r2SCAN meta-GGA predicts that NbN (Fm-3m, cubic) (in biaxial tension in (111), equal strains in the plane, free along its normal) (remark: in r2SCAN the structure is unstable, or nearly so, even before it's strained) has a distance between the Nb-N neighbours that the load stretches most (at 0% biaxial strain) of 2.206 Å, a distance between the Nb-N neighbours that the load stretches most (at 0.8% biaxial strain) of 2.210 Å, a distance between the Nb-N neighbours that the load stretches most (at 2% biaxial strain) of 2.217 Å, a distance between the Nb-N neighbours that the load stretches most (at 4% biaxial strain) of 2.234 Å, a distance between the Nb-N neighbours that the load stretches most (at 6% biaxial strain) of 2.251 Å and a distance between the Nb-N neighbours that the load stretches most (at 8% biaxial strain) of 2.269 Å. r2SCAN meta-GGA gives a Ga atom (bonded to 4 O; 3.98 Å from the defect) at an O vacancy holding one H (charge +1; as H on metal; the missing O was bonded to 1 In, 1 Ga and 1 Zn; nearest metals Ga at 1.8 Å, In at 2.1 Å, Zn at 2.3 Å, Ga at 3.1 Å and In at 3.7 Å) in a-InGaZnO (In:Ga:Zn = 3:2:1) (remark: such values missed their lab check; a learned potential made the glass) a quadrupole coupling C_Q of ⁷¹Ga of -17.9 MHz and a field-gradient asymmetry η of 0.75.